PET-MAD-S 1.6 (machine-learned potential) run on ZnCd4SSe4 in No. 44 finished: lowest Γ-point phonon frequency excluding acoustic modes (imaginary reported as negative) = 34.81 cm-1
DFT (PBEsol) run on Hf2ZrTi3N6 in No. 12, [100] axis strained by +1.6%, remaining dimensions unchanged (remark: without LO-TO splitting) finished: highest phonon wavenumber at q = 0 (without LO–TO splitting) = 552 cm-1
PET-OMAD-S (machine-learned potential) run on Ge4SeTe3 in No. 123 finished: K0 = 58 GPa
DFT (PBEsol) run on MgCdO2 in R3m finished: E_form = -1.79 eV/atom
MACE-MPA-0 (machine-learned potential) run on Cu3SbTe4 in No. 121 finished: Hill shear modulus = 12.31 GPa, polycrystalline Young's modulus (Hill) = 33.79 GPa, single-crystal elastic constant C11 = 55.23 GPa, single-crystal elastic constant C12 = 38.43 GPa, single-crystal elastic constant C13 = 38.61 GPa, single-crystal elastic constant C33 = 55.61 GPa
PET-OMAD-S (machine-learned potential) run on Pb5SnS2Te4 in Pm (remark: without LO-TO splitting) finished: highest phonon wavenumber at q = 0 (without LO–TO splitting) = 172 cm-1
SevenNet-0 (machine-learned potential) run on Ba2Mg3Ge in R-3m finished: volume = 30.0 Å³/atom
DFT (PBEsol) run on TaP (tantalum phosphide) in No. 62 finished: volume = 15.7 Å³/atom